DFT results

formula	space group	system	functional	remark	result
Si dangling bond (backed by three O) with added CH3 near the interface of SiO2 on Si(001)	-	3.1 Å into the amorphous SiO2 from interface 1	DFT-r2SCAN	one site in one model; shallow levels aren't counted; a lower structure may be missing	thermodynamically stable charge state across the entire band gap of Si 0.00 e
cleavage of hydrogen from surface-bound CH2OH, with HCHO and H both staying adsorbed, on TaSi2(10-12) terminated by silicon	-	-	harmonic transition-state theory on RPBE//rev-vdW-DF2	the surface itself rearranges	log10 of the reverse rate coefficient in s⁻¹ per surface site at 300 °C, for unit coverages of the reacting species 2.6
bare Co(0001) surface	-	reaction Ru(tmm)(CO)3 → Ru(tmm)(CO)2* + CO* (Ru(tmm)(CO)3 = tricarbonyl(trimethylenemethane)ruthenium) at a full inhibitor layer of acetylacetone (enol) (bound by Hacac → C5H7O2* + ½ H2; 2.7 per nm²), 1.47 nm² cell	r2SCAN+rVV10	not checked against measurements; the inhibitors move aside, over an unknown barrier	ΔE, separated reactants → adsorbed products -0.18 eV
Ag on Pd's site beside a vacancy of Se in free-standing monolayer PdSe2 (pentagonal)	-	-	r2SCAN+rVV10	not checked against measurements	association energy for neutral defects (energy cost of separating the pair) 0.63 eV
hydroxylated monoclinic HfO2(-111), with 2.3 terminal OH and 2.3 bridging OH per nm²	-	reaction O-H* + O-Hf(NMe2)3* → (O)2Hf(NMe2)2* + HNMe2 (later ligand exchange; following O-H* + Hf(NMe2)4 → O-Hf(NMe2)3* + HNMe2; the grafted Hf is bonded to two O of the surface), 1.31 nm² cell	transition-state theory on HSE06-D3(BJ)//r2SCAN+rVV10	r2SCAN+rVV10 missed its lab check on barriers; the products lie above the transition state	log k (base 10, s⁻¹), 100 °C -4.5; log k (base 10, s⁻¹), 200 °C -0.7; log k (base 10, s⁻¹), 300 °C 1.7; log k (base 10, s⁻¹), 400 °C 3.5
bare Ru(0001) surface	-	reaction Hf(NEtMe)4 → C12H31HfN4* + H* (by C-H scission; Hf(NEtMe)4 = tetrakis(ethylmethylamido)hafnium) at a full inhibitor layer of bis(dimethylamino)dimethylsilane (bound by SiMe2(NMe2)2 → SiC6H17N2* + ½ H2; 1.9 per nm²), less one molecule per cell,, 1.57 nm² cell, gas at 10 Pa	transition-state theory on r2SCAN+rVV10	not checked against measurements; with estimated vibrations	Arrhenius E_a of the reaction from the adsorbed state at 250 °C 0.62 eV; log₁₀ of the Arrhenius prefactor for the surface reaction starting from the adsorbed state, in s⁻¹, at 250 °C 9.7; base-10 logarithm of the unimolecular rate constant from the adsorbed state in s⁻¹ at 250 °C 3.7; base-10 logarithm of the reverse rate coefficient in s⁻¹ at 250 °C 4.8; log10 γ (γ = reaction probability per collision) at 250 °C -4.1
orthorhombic YRhSi	Pnma	r2SCAN structure, axes b < a < c	LAK + Boltzmann transport with a constant mean free path	the same calculation in r2SCAN missed its lab check	ordinary R_H at 295 K (H ∥ a, low-field limit, negative if electron-like) 2.46 ×10⁻¹⁰ m³/C; low-field ordinary Hall constant at 295 K for a field applied along the b direction (positive if hole-like) 2.19 ×10⁻¹⁰ m³/C; initial slope dρ_H/dB of the ordinary Hall resistivity at 295 K for B ∥ c (negative if electron-like) -3.78 ×10⁻¹⁰ m³/C; directionally averaged low-field Hall coefficient R_0 at T = 295 K 0.290 ×10⁻¹⁰ m³/C
aqueous oxidation of the Si-Si bond of Si(OSiH3)2(SiH3)-SiH3 (a cluster model of silicon under its native oxide) by H2O2	-	3 further explicit waters, etchant at 1 mol/L, multistep oxidation	ωB97M-V/SMD//B3LYP-D4	this method missed its lab check	effective activation Gibbs energy at 25 °C (maximum rise above the lowest preceding minimum, reactants included) 102.3 kJ/mol; decadic logarithm of the Eyring–Polanyi rate per bond in s⁻¹ at 25 °C with etchant at 1 mol dm⁻³ -5.1; Eyring log(k_2/M⁻¹ s⁻¹) per bond at 25 °C and infinite dilution -5.1
orthorhombic Pca2_1 Hf0.5Zr0.5O2 with Y and Ga on 3.12% and 3.12% of the cation sites and compensating V_O on 1.56% of the O sites	-	stress-free, one quasi-random Hf15Zr15YGaO63 cell, lowest unconstrained path found for polarization reversal in 32 formula units	DFT-r2SCAN	not checked against measurements	barrier height for polarization switching 33.6 meV per formula unit
an isolated pair of neutral Ar and Fe atoms	-	lowest electronic state found, spin-unrestricted	scalar-relativistic r2SCAN	-	⟨S^2⟩ at 0.5 Å separation 0.00; ⟨S^2⟩ at 0.6 Å separation 0.00; ⟨S^2⟩ at 0.7 Å separation 0.00; ⟨S^2⟩ at 0.8 Å separation 0.00; ⟨S^2⟩ at 0.9 Å separation 0.00; ⟨S^2⟩ at 1 Å separation 2.01
4H-silicon carbide	-	(V_C–V_C) defect complex, on the quasi-cubic site of C and the quasi-cubic site of C, net spin 1 μB at charge -1 and 0 μB at charge -2	HISS	-	mass-weighted atomic displacement between the relaxed -1 and -2 charge states 2.15 amu^½ Å; ΔR_max between charge states -1 and -2 0.27 Å
amorphous In-Ga-Zn-O (In:Ga:Zn = 1:3:6)	-	H atom (neighbours In at 1.78 Å (which has 4 O), Zn at 1.89 Å (3 O); nearest O at 2.44 and 2.50 Å) at an O vacancy holding one H (charge 0; as H on metal; the missing O was bonded to 2 In, 1 Ga and 1 Zn; nearest metals In at 1.9 Å, Zn at 2.0 Å, Ga at 2.6 Å, In at 2.6 Å and Zn at 3.0 Å)	DFT-r2SCAN	not checked against measurements; a learned potential made the glass; this form is never the stable one in HSE06	¹H isotropic hyperfine parameter a 17.4 MHz; smallest-magnitude principal value of the ¹H hyperfine tensor 16.3 MHz; principal value of A(¹H) with the second-largest magnitude 16.8 MHz; A_max(¹H) (hyperfine principal value of largest magnitude) 19.1 MHz
pristine Cu(111)	-	C atom (bonded to O and Ru, and to Cu of the surface; one of 2 alike) of intact adsorbed tricarbonyl(1,3-cyclohexadiene)ruthenium, coverage 1.14 per nm²	RPBE ΔSCF on r2SCAN+rVV10 geometries	its lab check passed, but had no case like this; at best metastable, as a reacted form is lower	C 1s binding energy (referenced to the Fermi level, calibrated to one measured line) 285.86 eV
gas-phase dissociation Co(tBu-dad) → Co + tBu-dad	-	tBu-dad: 1,4-di-tert-butyl-1,4-diazabutadiene	r2SCAN-D4//ωB97X-D3(BJ)	not checked against measurements; a ground state's spin is unsure	energy required to break the bond at T = 0 K 2.35 eV
a 5-atom Ir cluster on α-cristobalite SiO2(101) with 2.4 OSiMe3 and 2.4 OH per nm²	-	lowest flat-lying form	r2SCAN+rVV10	may include a change of the surface itself; an atom lies within the surface; the flat form isn't level	shortest intracluster Ir–Ir distance 2.31 Å; distance to the nearest surface H atom 1.72 Å; net Bader charge of the cluster 0.04 e; cluster-projected net spin moment, Hirshfeld scheme 2.9 μ_B; cluster adhesion energy referenced to the unrelaxed gas-phase cluster in its supported shape (positive means bound) 2.69 eV
formation of Al(CH3CH(CH2)CH3)I* and CH3CH(CH2)CH3* from Al(CH3CH(CH2)CH3)2I* on the Al-terminated (110) facet of γ-phase TiAl	-	-	harmonic transition-state theory on r2SCAN+rVV10//rev-vdW-DF2	the same calculation in rev-vdW-DF2 missed its lab check on barriers; the slab's lower magnetic state isn't used	log10(k_1/s⁻¹), forward step, T = 200 °C 12.2; log10(k_1/s⁻¹), forward step, T = 300 °C 12.2; log10(k_1/s⁻¹), forward step, T = 400 °C 12.3; log10 of the reverse rate coefficient in s⁻¹ per surface site at 300 °C, for unit coverages of the reacting species 10.4; log10 of the probability of reaction per surface impingement from the gas at 300 °C 0.0
hydroxylated rutile SnO2(110) with 4.7 terminal OH and 4.7 bridging OH per nm², with NF3 adsorbed	-	coverage 0.78 per nm², intact	r2SCAN+rVV10	-	sum of the net atomic Bader charges over the adsorbate -0.02 e; adsorbate-induced shift of the vacuum level 0.06 eV
amorphous In-Ga-Zn-O (In:Ga:Zn = 1:3:2)	-	O atom (of a hydroxyl; neighbours Ga at 1.99 Å (which has 5 O), Ga at 2.02 Å (4 O), In at 2.43 Å (5 O); H at 0.971 Å; 0.97 Å from the defect) at an O vacancy holding two H (charge +2; as one H on metal and a hydroxyl; the missing O was bonded to 2 In, 1 Ga and 1 Zn; nearest metals Ga at 1.7 Å, In at 2.2 Å, Zn at 2.6 Å, In at 2.7 Å and Ga at 3.7 Å)	r2SCAN ΔSCF	a learned potential made the glass; without the cell's charged background, about 0.2 eV higher per unit of positive charge	O 1s XPS binding energy shift vs. the mean over O atoms in the defect-free film 2.32 eV
bulk SiGe (F-43m) in which Ga substitutes for 6.25% of the Ge (N_Ga = 1.5×10²¹ cm⁻³)	-	ordered alloy, periodic array of neutral dopants, at the undoped r2SCAN lattice, no spin-orbit coupling	LAK on r2SCAN geometries	not checked against measurements	theoretical energy gap of the pure host crystal 1.112 eV
wz-CoO(0001) with 5.7 bridging OH nm⁻², as a model of the native oxide on cobalt	-	reaction Ru(tmm)(CO)3 → C7H5O3Ru* + H* (by C-H scission, and then H2O leaves to the gas; Ru(tmm)(CO)3 = tricarbonyl(trimethylenemethane)ruthenium) at a full inhibitor layer of acetic acid (bound by AcOH + OH* → C2H3O2* + H2O; 5.7 per nm²), less one molecule per cell,, 1.40 nm² cell, gas at 10 Pa	transition-state theory on optB88-vdW//r2SCAN+rVV10	not checked against measurements; from a constrained structure, not a true saddle; the highest top is that of the by-product's leaving; the true top may be higher; this method nearly closes the oxide's gap; with estimated vibrations	base-10 logarithm of the unimolecular rate constant from the adsorbed state in s⁻¹ at 250 °C -4.8
zinc-doped Hf0.5Zr0.5O2, monoclinic P21/c polymorph, 9.38% cation-site substitution, 4.69% of O sites vacant as compensation	-	stress-free, one quasi-random Zr15Hf14Zn3O61 cell	r2SCAN+rVV10	not checked against measurements	bulk modulus K (VRH) 196 GPa; Hill average of the shear modulus, μ_H 84 GPa
Zr	P63/mmc	interstitial O, most stable site, O next to 6 Zr, O taken from H2O with release of H2	RPBE on rescaled r2SCAN geometries	the same calculation in r2SCAN missed its lab check on heats of solution	solution energy without ZPE correction -2.70 eV; energy of solution corrected for zero-point vibrations using r2SCAN frequencies -2.92 eV
amorphous Ga2O3	-	O atom (neighbours Ga at 1.86 Å (which has 4 O), Ga at 2.01 Å (4 O), Ga at 2.05 Å (5 O), Ga at 2.29 Å (4 O); 2.35 Å from the defect) at an O vacancy holding one H (charge 0; as H on metal; the missing O was bonded to 3 Ga; nearest metals Ga at 1.7 Å, Ga at 1.9 Å, Ga at 2.1 Å, Ga at 2.8 Å and Ga at 3.1 Å)	HSE06 on r2SCAN geometries	a learned potential made the glass; this form is never the stable one in HSE06	atomic s spin population ρ_s in the PAW sphere 0.024 electrons; p-orbital spin population in the atom's PAW sphere 0.077 electrons
Si-doped m-Hf0.5Zr0.5O2 (P21/c), 18.8 cat% Si	-	stress-free, one quasi-random Hf13Zr13Si6O64 cell	r2SCAN+rVV10	not checked against measurements; the monoclinic phase is strongly distorted	shortest pseudocubic lattice parameter 5.032 Å; intermediate pseudocubic lattice parameter 5.043 Å; long-axis lattice parameter of the pseudocubic cell 5.332 Å
the gas-phase dissociation BEt3 → BEt2 + C2H5	-	-	r2SCAN-D4//ωB97X-D3(BJ)	not checked against measurements	energy required to break the bond at T = 0 K 3.89 eV
native copper oxide modeled as Cu2O(100) with 5.6 bridging OH nm⁻²	-	reaction O-H* + Ru(PhEt)(Et-chd) → O-Ru(PhEt)(Et-chd·H)* (Ru(PhEt)(Et-chd) = (1-ethyl-1,4-cyclohexadiene)(ethylbenzene)ruthenium), 1.43 nm² cell	r2SCAN+rVV10	this method missed its lab check on barriers; a lower path may exist; crowded by its periodic images	energy barrier with respect to the adsorbed state 1.65 eV
an isolated pair of neutral W and Tl atoms	-	lowest electronic state found, head-on collision, by centre-of-mass energy	scalar-relativistic ωB97M-V	not checked against measurements	minimum interatomic separation R_min in a collision at 300 eV 1.027 Å; minimum interatomic separation R_min in a collision at 1000 eV 0.782 Å; minimum interatomic separation R_min in a collision at 3000 eV 0.590 Å
the reaction MoI* → Mo* + I* on Si-terminated hexagonal MoSi2(10-11)	-	-	r2SCAN+rVV10//rev-vdW-DF2	this method puts whole depositions too far uphill; the surface itself rearranges	reaction energy for separately adsorbed reactants and products 0.83 eV
amorphous In-Ga-Zn-O (In:Ga:Zn = 2:2:1)	-	Ga atom (bonded to 4 O at 1.80 to 1.98 Å), defect-free, quenched sample 3	r2SCAN with semicore states	such values missed their lab check; a learned potential made the glass	⁷¹Ga quadrupolar coupling constant C_Q 30.4 MHz
the reaction cyclo[CCHCHCHCHCH]* + O* → cyclo[CCCHCHCHCH]* + OH* on Mo(110)	-	-	optB88-vdW//rev-vdW-DF2	not checked against measurements	reaction energy for separately adsorbed reactants and products 0.64 eV
bare cubic TaN(100), distorted	-	N atom (bonded to 2 H, and to 2 Ta of the surface) of intact adsorbed NH2, coverage 0.65 per nm²	PBEsol ΔSCF on r2SCAN+rVV10 geometries	not checked against measurements; the thin slab distorts; the surface is metastable, as it has a lower form; the slab is probably too thin, so it may be 0.4 eV off	nitrogen 1s core-electron binding energy shift (ΔCEBE) from N bonded to 3 H in gaseous NH3, after addition of the work function of the surface without adsorbate -3.40 eV
twin boundary on (11-21) in WC-type MoP	-	-	DFT-r2SCAN	not checked against measurements	ideal work of separation 3.90 J/m2